Computed values

When a neutral missing N atom (v(N)) (next to 3 In and 1 Sc) in scandium indium aluminum nitride ScIn₄AlN₆ (space group C2) (36-atom cell) is calculated with MS1 (remark: doubtful: the moment doesn't fit the electron count, so bands are partly filled on this k-mesh), the net magnetic moment of the simulation cell (spin only) is 0.805 μB and the largest on-site spin moment is 0.116 μB.
We ran HSE06 hybrid DFT on a substitutional Pd impurity at the Cu site (Pd(Cu)) in stannite Cu₂GeHgS₄ (1 in 8) (remark: doubtful) and found that its net magnetic moment of the simulation cell (spin only) is 1 μB and its largest on-site spin moment is 0.447 μB.
We ran DFT-LDA on a substitutional Al impurity at the C site (Al(C)) (site 3 of 4) in AgC₄NH₃I (space group P-1) (1 in 16) and found that its net magnetic moment of the simulation cell (spin only) is 1 μB and its largest on-site spin moment is 0.204 μB.
We ran r2SCAN+rVV10 on a neutral missing Ag atom (v(Ag)) in rubidium silver chromium chloride Rb₂AgCrCl₆ (space group Fm-3m) (40-atom cell) and found that its net magnetic moment of the simulation cell (spin only) is 11 μB and its largest on-site spin moment is 2.840 μB.